We ran r2SCAN+rVV10 on a (10-1) slab of TcSbO2F8 [P2_1/c, monoclinic] (O (out of OF2) termination above O, F (out of OF2), Tc (out of TcF), 2 F, F, 2 F, F (out of TcF), OF (out of OF2), Sb, O, Sb, 2 F (out of OF2) and TcF, from the bulk band edges) and found that its electron affinity is 5.65 eV.

When a (110) slab of vacancy-ordered double perovskite Cs2TeBr6 (a half-occupied layer of Br termination above Cs2TeBr2, from the bulk band edges) is calculated with HSE, the electron affinity is 4.20 eV.

When a (110) slab of fergusonite LaNbO4 [C2/c, monoclinic] (La termination above O, from the bulk band edges) is calculated with HSE, the electron affinity is 0.63 eV.

When a (100) slab of aluminate sodalite Cd4Al6O12Te (a half-occupied layer of Al termination above 2 Cd, from the bulk band edges) is calculated with r²SCAN, the electron affinity is 4.65 eV.

We ran r2SCAN+rVV10 on a (100) slab of Au3TaTe4 [P-43m, cubic] (a half-occupied layer of Au termination above 2 Te, from the bulk band edges) and found that its electron affinity is 3.16 eV.

When a (110) slab of ordered SrZr0.5Ti0.5O3 [I4/m, tetragonal] (O termination above ZrTiO2, from the bulk band edges) is calculated with r²SCAN, the electron affinity is 3.10 eV.

We ran HSE on a (100) slab of spinel Sn3N4 [Fd-3m, cubic] (a half-occupied layer of Sn termination above 2 N, from the bulk band edges) and found that its electron affinity is 4.47 eV.

We ran HSE on the (001) surface of PdP2 [C2/c] (ending in half a plane of Pd over P, from the bulk band edges) and found that its electron affinity is 4.48 eV.